Computed values

formula  space group  system  functional  remark  result
silicon-I  -  S_Si, with the pure elements as reservoirs  hybrid DFT (HSE06)  not checked against measurements  defect formation enthalpy with the Fermi energy at midgap 1.35 eV; thermodynamically stable charge state at E_F = E_VBM + E_g/2 1 e; formation energy in the +2 charge state with the Fermi level at the valence band maximum 0.32 eV; formation energy in the +1 charge state with the Fermi level at the valence band maximum 0.78 eV; formation energy in the 0 charge state with the Fermi level at the valence band maximum 1.61 eV
amorphous InGaZnO_x (In/Ga/Zn molar ratio 3/1/2)  -  H atom (neighbours In at 1.78 Å (which has 4 O), In at 2.29 Å (5 O); nearest O at 2.52 and 2.97 Å) at an O vacancy holding one H (charge +1; as H on metal; the missing O was bonded to 2 In and 1 Ga; nearest metals In at 2.0 Å, In at 2.4 Å, Ga at 2.4 Å, Ga at 3.2 Å and Zn at 3.5 Å)  DFT (r2SCAN)  such values missed their lab check, which had only other elements; a learned potential made the glass  NQCC C_Q for ²H 0.060 MHz; η_Q 0.08
TiN (100), bare  -  reaction [C4H10O3P]* + Ru(PhEt)(Et-chd) → [C4H10O3P]Ru(PhEt)* + Et-chd (Ru(PhEt)(Et-chd) = (1-ethyl-1,4-cyclohexadiene)(ethylbenzene)ruthenium) at a full inhibitor layer of butylphosphonic acid (bound by BuPO3H2 → PC4H10O3* + ½ H2; 5.6 per nm²), 1.78 nm² cell, gas at 10 Pa  transition-state theory on r2SCAN+rVV10  not checked against measurements; from a constrained structure, not a true saddle; its electronic state is in doubt; the final products' energy is unknown; with estimated vibrations  log10 of the net rate per site in s⁻¹ at 150 °C, for this reaction in the absence of competing ones -102.0; log10 of the net rate per site in s⁻¹ at 250 °C, for this reaction in the absence of competing ones -82.8; log10 of the net rate per site in s⁻¹ at 350 °C, for this reaction in the absence of competing ones -69.7
interstitial N atom beneath the RuAl(100) surface with Al termination  -  the most weakly bound atom of an adsorbed layer of 5.6 N atoms/nm² (4 per cell), with the others left on the surface, most stable site up to 2.15 Å deep  r2SCAN+rVV10 on rescaled rev-vdW-DF2 geometries  the same calculation in rev-vdW-DF2 missed its lab check on pure metals; metastable, as a structure with another adatom moved lies lower  ΔE relative to on-surface N 1.45 eV
phosphosilicate glass (PSG) with P:Si = 1:8 (Si32P4O74 model)  -  one CH4 molecule, at one cell's lowest site, centred 3.27 Å from the nearest atom of the undisturbed glass, closest contact H to O 2.67 Å  r2SCAN on r2SCAN+rVV10 geometries  not checked against measurements; the glass is a bond-switching model  insertion energy (from the gas phase, negative when bound) -0.09 eV
baddeleyite-type hafnia  -  W_Hf, in its lowest form at each charge  hybrid DFT (HSE06)  not checked against measurements  ΔE_form at ε_vol = -1.5% (hydrostatic), q = +2, E_F at VBM -109 meV; ΔE_form at ε_vol = +1.5% (hydrostatic), q = +2, E_F at VBM 66 meV; formation enthalpy change of the defect in charge state +2 with -2% equibiaxial strain in the (001) plane, Fermi energy at the valence-band edge -421 meV; formation enthalpy change of the defect in charge state +2 with +2% equibiaxial strain in the (001) plane, Fermi energy at the valence-band edge 223 meV; formation energy relative to the unstrained crystal at -1% strain under [100] uniaxial stress, charge +2, Fermi energy at the valence band edge -104 meV; formation energy relative to the unstrained crystal at +1% strain under [100] uniaxial stress, charge +2, Fermi energy at the valence band edge 98 meV
clean Si(001)-2×1 terminated by a monolayer of Sb  -  reaction S (adatom) + Sb (top layer) → S (top layer) + Sb (adatom) (incorporation of an adatom), 2.36 nm² cell  r2SCAN+rVV10  not checked against measurements  ΔE_inc (negative if favourable) 0.21 eV
amorphous In-Ga-Zn oxide (In:Ga:Zn = 5:1:3)  -  O atom (bonded to 1 In, 2 Ga and 1 Zn at 1.83 to 2.32 Å), defect-free, quenched sample 1  r2SCAN with semicore states  such values missed their lab check; a learned potential made the glass  ¹⁷O quadrupole coupling constant (C_Q) 2.99 MHz
Sb-substituted SiGe (F-43m, 1.56% Sb occupancy on the Ge site, 3.7×10²⁰ cm⁻³)  -  ordered alloy, periodic array of neutral dopants, at the undoped r2SCAN lattice, no spin-orbit coupling  DFT (r2SCAN)  the same calculation in HSE06 missed its lab check  Fermi energy E_F above the valence-band maximum (VBM) 0.909 eV; optical effective mass of electrons m*_opt 0.334 m₀; unscreened free-carrier plasma energy 1.23 eV
amorphous In-Ga-Zn oxide (In:Ga:Zn = 4:1:1)  -  In atom (bonded to 6 O at 2.11 to 2.49 Å), defect-free, quenched sample 2  LAK on r2SCAN geometries  such values missed their lab check, which had only other elements; a learned potential made the glass; the sign means little, as η is near 1  C_Q (e²qQ/h) of ¹¹⁵In 157 MHz
amorphous Al2O3 with 7.2 OH per nm²  -  reaction O-H* + MoO2Br2 → O-MoOBr2(OH)*, 1.11 nm² cell  r2SCAN+rVV10  one patch of a glass that a learned potential made; the slab has a lower form  H–O separation at the saddle point for the bond that forms 1.06 Å; Mo–O separation at the saddle point for the bond that forms 2.81 Å; d_TS(O–H) of the bond cleaved in the reaction 1.45 Å; lower bound on ν_imag of the transition state 219 cm-1
bcc W(100) with one adsorbed S atom per cell  -  161 Å² surface cell  r2SCAN + Boltzmann transport  this method missed its lab check; the bare face reconstructs in this cell  complement of the specularity parameter, 1 - p (0 for specular scattering) 0.607; (ρ_film − ρ_0)·t/2 for a thick film with two identical surfaces 11.82 μΩ cm nm; σ_diff per defect 29.1 Å²; rise in ρd above the clean-surface value, normalised to one defect per nm² 5.65 μΩ cm nm
gas-phase dissociative electron attachment e⁻ + SiH3(hfac) → SiH2(hfac) + H⁻  -  hfac: hexafluoroacetylacetonato  PBE0-D3(BJ)//ωB97X-D3(BJ)  not checked against measurements  thermochemical reaction threshold ΔE(0 K) 0.92 eV
hexagonal La2O3  P-3m1  interstitial Ni  hybrid DFT (HSE06)  a lower state may be missing; less sure for a partly filled d or f shell; r2SCAN misplaces the host's 4f levels; a charge may not be stable; the carriers may be the host's own; the host's gap may be too narrow; this method missed its lab check  (+4/+3) charge transition level above the VBM 0.20 eV; (+4/+3) charge transition level below the CBM 5.07 eV
reaction Pt(CH3)3Cp(g) + SiH3CH3(g) → PtSi(s) + CpH(g) + 2 C2H4(g) + 3 H2(g)  -  -  rev-vdW-DF2  this method missed its lab check, putting depositions too far uphill  electronic energy of reaction -0.38 eV; Gibbs reaction energy at 200 °C, all gases at 1 bar each -3.08 eV; Gibbs reaction energy at 300 °C, all gases at 1 bar each -3.56 eV; Gibbs reaction energy at 400 °C, all gases at 1 bar each -4.03 eV
reaction Si(CH3)(N(CH3)2)* → N(CH3)2* + SiCH3* on Mo(110)  -  -  optB88-vdW//rev-vdW-DF2  not checked against measurements  reaction energy with each species adsorbed separately -0.52 eV
beta-gallium(III) oxide  -  H_i-Al_Ga complex, charge +1, at a 6-fold site of Ga, Cs symmetry, atom: the defect's Al, with 6 O as neighbours  DFT (r2SCAN)  -  largest principal self-force constant with all other atoms frozen 19.1 eV/Å²; second-largest eigenvalue of the single-atom Hessian (all other atoms frozen) 17.8 eV/Å²; on-site force constant along the softest direction (all other atoms fixed) 15.9 eV/Å²
Ce-doped t-HfO2 (P42/nmc, 12.5% Ce on cation sites)  -  clamped to the polar phase's (001) plane at 0% biaxial strain, in its own lowest orientation, one quasi-random Hf28Ce4O64 cell  r2SCAN+rVV10  not checked against measurements; the tetragonal cell is distorted, and is tetragonal only on average  shortest pseudocubic lattice parameter 5.073 Å; middle pseudocubic lattice parameter 5.115 Å; longest edge of the pseudocubic cell 5.272 Å
hydrolysis of the Si–Si bond in the SiGeSn cluster model Si(SiH3)(SnH3)(OH)-SiH3 in aqueous solution  -  3 further explicit waters, in pure water, direct path with no adduct  B3LYP-D4/C-PCM  this method missed its lab check  Gibbs free energy increase at 25 °C between the two points that define the ωB97M-V barrier 127.1 kJ/mol
t-Hf0.5Zr0.5O2 (space group P42/nmc) co-doped with 6.25% Y and 6.25% Ga on cation sites plus 3.12% compensating V_O per O site  -  stress-free, one quasi-random Hf14Zr14Y2Ga2O62 cell  r2SCAN+rVV10  -  mean net Bader charge of Y 2.26 e; mean net Bader charge of Hf 2.73 e; mean net Bader charge of Zr 2.69 e; mean net Bader charge of Ga 1.99 e; mean net Bader charge of O -1.36 e
the gas-phase reaction SbF3 + H2O → SbF2(OH) + HF  -  -  ωB97M(2)//PBE0-D3(BJ)  not checked against measurements  reaction enthalpy change, ΔH_rxn (298 K) 26.1 kJ/mol
reaction Ru(acac)2* → Ru(CH3C(O)CC(CH3)O)(acac)* + H* on Ru/Si-terminated CsCl-type RuSi(110)  -  acac: acetylacetonate  rev-vdW-DF2  this method puts whole depositions too far uphill  reaction energy with each species adsorbed separately 0.18 eV
tetragonal (P42/nmc) HfO2:Ca with Ca at a cation-site fraction of 3.12% and compensating V_O at an O-site fraction of 1.56%  -  clamped to the polar phase's (111) plane at +3% biaxial strain, in its own lowest orientation, one quasi-random Hf31CaO63 cell  DFT (PBEsol)  not checked against measurements; the tetragonal cell is distorted, and is tetragonal only on average  shortest pseudocubic lattice parameter 5.096 Å; middle pseudocubic lattice parameter 5.134 Å; longest edge of the pseudocubic cell 5.188 Å
β-phase Si3N4(0001) with 6.0 NH2 and 6.0 NH per square nanometre and SiH2I2 adsorbed on it  -  coverage 0.67 per nm², intact  rev-vdW-DF2//r2SCAN+rVV10  not checked against measurements  adsorption energy, defined as E(adsorbate/surface) − E(surface) − E(free adsorbate) -0.55 eV
gaseous AlBr3(NHMe2)  -  name: tribromo(dimethylamine)aluminium  ωB97M-V without VV10//ωB97X-D3(BJ)  not checked against measurements  average static electronic dipole polarizability 18.0 Å3
Se-substituted ZnO (P63mc, O-site dopant fraction 1.39%, dopant density 5.9×10²⁰ cm⁻³)  -  periodic array of neutral dopants, at the undoped r2SCAN lattice, no spin-orbit coupling  LAK on r2SCAN geometries  the same calculation in HSE06 missed its lab check; other states lie between the host-like edges  computed shift in bandgap energy from the undoped to the doped crystal (host-like band edges) 0.017 eV
gas-phase reaction ZnH(NMe2) → Zn + HNMe2  -  -  transition-state theory on r2SCAN-D4//PBE0-D3(BJ)  not checked against measurements  log10 of the high-pressure-limit rate constant in s⁻¹ at 200 °C -10.9; log10 of the high-pressure-limit rate constant in s⁻¹ at 300 °C -6.6; log10 of the high-pressure-limit rate constant in s⁻¹ at 400 °C -3.6
the gas-phase dissociation GaH2(NMe2)⁺ → GaH(NMe2)⁺ + H  -  -  ωB97M-V//ωB97X-D3(BJ)  not checked against measurements  dissociation energy at 0 K 2.16 eV
aqueous [Pt(C3H2O4)(H2O)2]  -  square planar, singlet, ligand bound by 2 carboxyl O; ligand, in any protonation state: malonate  B3LYP-D4/C-PCM with no outer waters  a structure keeps a stray imaginary mode  largest harmonic wavenumber 3768 cm-1
reaction of Al(CH3CH(CH2)CH3)3* with TiI4* to form Al(CH3CH(CH2)CH3)3I* and TiI3* on Al-terminated Al3Ti(110)  -  -  RPBE//rev-vdW-DF2  this method puts whole depositions too far uphill  reaction energy with each species adsorbed separately -0.41 eV
one W atom on suspended single-layer 1T-PtSe2 with a closest-spaced pair of V_Se, one per face  -  -  rev-vdW-DF2 on r2SCAN+rVV10 geometries  the same calculation in r2SCAN+rVV10 missed its lab check; a lower state that displaces an atom of the sheet isn't counted  E_b at the lowest-energy site, relative to the free atom (positive = bound) 6.52 eV
amorphous SiO2 surface bearing 4.1 OH groups per nm²  -  MoO2Cl2 adsorbed on a full inhibitor layer of pyridine (bound by pyridine → pyridine*; 2.1 per nm²), less one molecule per cell,, 1.45 nm² cell, gas at 10 Pa  transition-state theory on HSE06-D3(BJ)//r2SCAN+rVV10  not checked against measurements; one patch of a glass that a learned potential made; the slab has a lower form; with estimated vibrations  log10 of the fractional coverage of physisorbed or chemisorbed intact molecules in equilibrium with the gas at 400 °C, not counting reactions -5.6